DFT results

We ran r2SCAN+rVV10 on the Clᵢ defect in ordered Mg₀.₂Hg₀.₄Cd₀.₄Te [I4̄m2, tetragonal] (remark: may include the filling of a band) and found that its binding energy of a single interstitial Cl atom is 0.28 eV.
We ran r²SCAN on interstitial Cl in Ta5Rh [C2/m] and found that its binding energy of a single interstitial Cl atom is -3.09 eV, its volume change on inserting one Cl atom is 19.2 Å3 and its net cell magnetic moment change ΔM for one added Cl atom is 0.00 Bohr magnetons.
When the Clᵢ defect in Zr₂TiN₂ [C2/m, monoclinic] is calculated with r²SCAN (remark: with one N atom pushed out of its site, with the framework broken), the binding energy of a single interstitial Cl atom is -1.03 eV.
We ran r²SCAN on the Clᵢ defect in TiNb₃Sn₂C₂ [P3m1, trigonal] (remark: with the framework broken) and found that its binding energy of a single interstitial Cl atom is -3.50 eV.
We ran r²SCAN on the Clᵢ defect in Sc₃RhO [Cmcm, orthorhombic] (remark: with one O atom pushed out of its site, with the framework broken) and found that its binding energy of a single interstitial Cl atom is 1.14 eV.
We ran r²SCAN on the Clᵢ defect in Fe₆GaB₂ [Immm, orthorhombic] and found that its binding energy of a single interstitial Cl atom is -3.95 eV, its volume change on inserting one Cl atom is 23.5 Å3 and its net cell magnetic moment change ΔM for one added Cl atom is 0.82 Bohr magnetons.
We ran r²SCAN on the Clᵢ defect in ordered Cd₀.₂₅Zn₀.₇₅Se [P4̄3m, cubic] (remark: with the framework broken) and found that its binding energy of a single interstitial Cl atom is -1.35 eV.
When the Clᵢ defect in Mo₃C₂ [R3̄c, rhombohedral] is calculated with r²SCAN, the binding energy of a single interstitial Cl atom is -3.68 eV, the volume change on inserting one Cl atom is 12.3 Å3 and the net cell magnetic moment change ΔM for one added Cl atom is 0.00 Bohr magnetons.
We ran r²SCAN on the Clᵢ defect in Sc₃Zr₅N₈ [R3̄m, rhombohedral] (remark: with one N atom pushed out of its site, with the framework broken) and found that its binding energy of a single interstitial Cl atom is -5.43 eV.
We ran r²SCAN on interstitial Cl in monoclinic CoGe [C2/m] and found that its binding energy of a single interstitial Cl atom is -2.62 eV, its volume change on inserting one Cl atom is 21.6 Å3 and its net cell magnetic moment change ΔM for one added Cl atom is 1.86 Bohr magnetons.
When interstitial Cl in NbPd4Pt4 [I4/mmm] is calculated with r²SCAN, the binding energy of a single interstitial Cl atom is -4.51 eV, the volume change on inserting one Cl atom is 26.4 Å3 and the net cell magnetic moment change ΔM for one added Cl atom is 0.00 Bohr magnetons.
We ran r²SCAN on the Clᵢ defect in TiGeSi [C2/c, monoclinic] and found that its binding energy of a single interstitial Cl atom is -3.91 eV, its volume change on inserting one Cl atom is 27.2 Å3 and its net cell magnetic moment change ΔM for one added Cl atom is 0.00 Bohr magnetons.